hydrogen-covered silicon (001) 2×1 surface, reaction SiH3(g) + H* → SiH4(g) (abstraction by a radical) at a surface Si atom, 2.36 nm² surface cell
functional: transition-state theory on HSE06-D3(BJ)//r2SCAN+rVV10
remark: r2SCAN+rVV10 missed its lab check on barriers; a barrierless path may exist
log10 of the gas-surface reaction rate in s⁻¹ per free site at a reactant gas pressure of 1 Torr and 800 °C: 4.7
log10 of the gas-surface reaction rate in s⁻¹ per free site at a reactant gas pressure of 1 Torr and 1000 °C: 4.7

otherwise hydrogen-covered germanium (001)-(2×1) surface, reaction SiH2Cl2(g) → SiH2Cl* + Cl* (dissociative adsorption; SiH2Cl goes to the Ge atom and Cl to the Si atom) at the two atoms of one dimer (bare Ge and bare Si), 2.56 nm² surface cell
functional: transition-state theory on HSE06-D3(BJ)//r2SCAN+rVV10 with a ωB97M-V cluster correction
remark: r2SCAN+rVV10 missed its lab check on barriers; a barrierless path may exist
log10 of the gas-surface reaction rate in s⁻¹ per free site at a reactant gas pressure of 1 Torr and 300 °C: 3.1
log10 of the gas-surface reaction rate in s⁻¹ per free site at a reactant gas pressure of 1 Torr and 400 °C: 2.8
log10 of the gas-surface reaction rate in s⁻¹ per free site at a reactant gas pressure of 1 Torr and 500 °C: 2.6
log10 of the rate coefficient in s⁻¹ for crossing the barrier out of the adsorbed state at 300 °C: 10.0
log10 of the rate coefficient in s⁻¹ for crossing the barrier out of the adsorbed state at 400 °C: 10.2
log10 of the rate coefficient in s⁻¹ for crossing the barrier out of the adsorbed state at 500 °C: 10.4

single-silanol-terminated (101) surface of α-cristobalite SiO2 with a hydroxyl density of 4.9 nm⁻², etch step (*O)3SiF + CF4(g) → (*O)2SiF2 + *OCF3 (CF4 breaking the Si-O back bond), 1.63 nm² surface cell
functional: transition-state theory on HSE06-D3(BJ)//r2SCAN+rVV10 with a ωB97M-V cluster correction
remark: r2SCAN+rVV10 missed its lab check on barriers
log₁₀[r(1 Torr, 25 °C)/s⁻¹] for reaction from the gas phase (r per free site): -57.2
log₁₀[r(1 Torr, 250 °C)/s⁻¹] for reaction from the gas phase (r per free site): -31.8
log₁₀[r(1 Torr, 600 °C)/s⁻¹] for reaction from the gas phase (r per free site): -18.0
common logarithm of the rate coefficient in s⁻¹ for crossing the barrier from the adsorbed state at 25 °C: -49.4
common logarithm of the rate coefficient in s⁻¹ for crossing the barrier from the adsorbed state at 250 °C: -23.2